Simulation summary

With MS-B86bl, we obtain for the point defect Ag(Mg) in rhombohedral Ca4MgIn3 (space group #166) (1 in 4) a N(E) within ~0.4 eV of EF of 0.501 states/eV per atom.

With DFT-HSE06, we obtain for the neutral point defect H(i) in orthorhombic GeS (germanium monosulfide) (space group #38) (24-atom cell) a N(E) within ~0.4 eV of EF of 0.128 states/eV per atom.

With DFT-PBEsol, we obtain for the point defect Cd(Ga) (8-fold site) in orthorhombic Co5Ga3 (space group #65) (1 in 12) a N(E) within ~0.4 eV of EF of 1.010 states/eV per atom, a spin polarisation near the Fermi level of -41.71 %, a M_tot per cell of 16.96 μB and a maximum local spin moment of 1.741 μB.

With r2SCAN+rVV10, we obtain for the point defect Zr(Sc) in tetragonal Sc2MoGa5 (space group #107) (1 in 8) a N(E) within ~0.4 eV of EF of 0.399 states/eV per atom.

Calculations on the point defect In(Ag) in tetragonal Ba2AgZn4Ge3 (space group #115) (1 in 4) with DFT-r2SCAN yield a N(E) within ~0.4 eV of EF of 0.294 states/eV per atom.

Calculations on tetragonal Mg3HfNi4 (space group #123) with DFT-PBEsol yield a N(E) within ~0.4 eV of EF of 0.598 states/eV per atom.

Calculations on tetragonal Ti4CoRu5Ir2Al4 (space group #107) (far pair) with r2SCAN+SOC yield a N(E) within ~0.4 eV of EF of 0.243 states/eV per atom.

With DFT-HSE06, we obtain for LaYNi4Ga2 (space group P-6m2) a N(E) within ~0.4 eV of EF of 0.480 states/eV per atom.

With DFT (LDA), we obtain for triclinic Sr5RhAg2 (space group #2) a N(E) within ~0.4 eV of EF of 0.624 states/eV per atom.

Calculations on cubic Sc2AgGa (space group #225) with rMS-RPBEl yield a N(E) within ~0.4 eV of EF of 0.712 states/eV per atom.

With vdW-DF-cx, we obtain for Ta2W3S5Se5 (space group Cm) a N(E) within ~0.4 eV of EF of 0.252 states/eV per atom.

Calculations on the point defect Sn(Ge) in hexagonal CaRh6Ge3Sb (space group #187) (1 in 9) with DFT-HSE06 yield a N(E) within ~0.4 eV of EF of 0.267 states/eV per atom.

With DFT-PBEsol, we obtain for a neutral C vacancy in κ-Co3AlC (space group Pm-3m) (35-atom cell) a N(E) within ~0.4 eV of EF of 0.746 states/eV per atom, a spin polarisation near the Fermi level of -11.15 %, a M_tot per cell of 3.904 μB and a maximum local spin moment of 0.382 μB.

Calculations on the point defect Lu(U) in cubic UAl2 (uranium dialuminide) (space group #227) (1 in 8) with DFT-PBEsol yield a N(E) within ~0.4 eV of EF of 1.703 states/eV per atom, a spin polarisation near the Fermi level of 42.06 %, a M_tot per cell of 15.84 μB and a maximum local spin moment of 1.924 μB.

With HSE03, we obtain for the neutral point defect Ge(Si) (site 1 of 3) in monoclinic Sn2GeSi (space group #8) (24-atom cell) (remark: doubtful: the average over energy may be far from the value at the Fermi level itself, and can even change the other way) a N(E) within ~0.4 eV of EF of 0.028 states/eV per atom.

With BEEF-vdW, we obtain for tetragonal LaPd4Sn2 (space group #136) a N(E) within ~0.4 eV of EF of 0.599 states/eV per atom.

Calculations on the neutral point defect V(Ge) (6-fold site) in monoclinic ZrNi3Ge2Si2 (space group #6) (32-atom cell) with DFT-r2SCAN yield a N(E) within ~0.4 eV of EF of 0.440 states/eV per atom.

With HSEsol, we obtain for monoclinic In2Se (indium(I) selenide) (space group #11) a N(E) within ~0.4 eV of EF of 0.216 states/eV per atom.

Calculations on Sn substituting for Ge in Ni5GeSi (space group P4/mmm) (1 in 4) with optB88-vdW yield a N(E) within ~0.4 eV of EF of 0.438 states/eV per atom.

Calculations on the neutral point defect Co(Nb) in rhombohedral Nb2Cr3Co (space group #166) (24-atom cell) with DFT-PBEsol yield a N(E) within ~0.4 eV of EF of 1.298 states/eV per atom, a spin polarisation near the Fermi level of -2.51 %, a M_tot per cell of 0.100 μB and a maximum local spin moment of 0.849 μB.

Calculations on the point defect Ag(Pt) (site 2 of 4) in tetragonal Pt9Zn2Sn (space group #123) (1 in 18) with DFT-r2SCAN yield a N(E) within ~0.4 eV of EF of 0.639 states/eV per atom.

With DFT-HSE06, we obtain for the point defect Na(Ni) in CuAu-type NiPt (1 in 16) (remark: doubtful: the run may have ended in a false, metastable or unconverged electronic or spin state) a N(E) within ~0.4 eV of EF of 0.326 states/eV per atom, a spin polarisation near the Fermi level of -33.77 %, a M_tot per cell of 22.83 μB and a maximum local spin moment of 1.337 μB.

Calculations on the neutral point defect Au(La) in tetragonal LaCuAuGe2 (space group #119) (25-atom cell) with DFT-HSE06 yield a N(E) within ~0.4 eV of EF of 0.260 states/eV per atom.

Calculations on PtInF6 (space group C2/m) with rev-vdW-DF2 (remark: doubtful: a missing or small moment may come from starting with too little spin, or none) yield a N(E) within ~0.4 eV of EF of 0.339 states/eV per atom.

Calculations on the neutral point defect V(Sn) in tetragonal Pd2CuSn (space group #123) (32-atom cell) with DFT-PBEsol (remark: doubtful: the average over energy may be far from the value at the Fermi level itself, and can even change the other way) yield a N(E) within ~0.4 eV of EF of 0.333 states/eV per atom.

With WC, we obtain for Ag substituting for Au in AuCu2 (space group I4/mmm) (20% Ag) a N(E) within ~0.4 eV of EF of 0.275 states/eV per atom.

With MS1, we obtain for hexagonal Ti3Se4 (space group #176) a N(E) within ~0.4 eV of EF of 0.566 states/eV per atom.

Calculations on Ga substituting for B in YRh3B2 (space group P6/mmm) (1 in 12) with DFT-r2SCAN yield a N(E) within ~0.4 eV of EF of 0.355 states/eV per atom.

Calculations on trigonal HfPt3Se8 (space group #164) with SOGGA yield a N(E) within ~0.4 eV of EF of 0.214 states/eV per atom.

Calculations on the neutral point defect Vac(V) (site 1 of 2) in trigonal TiV2MoN4 (space group #156) (32-atom cell) with TASK yield a N(E) within ~0.4 eV of EF of 0.468 states/eV per atom.

With vdW-DF2, we obtain for Zr substituting for Sc in BaSc2Pt2 (space group I4/mmm) (1 in 10) (remark: doubtful: the average over energy may be far from the value at the Fermi level itself, and can even change the other way) a N(E) within ~0.4 eV of EF of 0.848 states/eV per atom.

With DFT-HSE06, we obtain for a neutral Hf-on-Ni antisite in HfPt2NiSi4 (space group Pm) (32-atom cell) a N(E) within ~0.4 eV of EF of 0.303 states/eV per atom.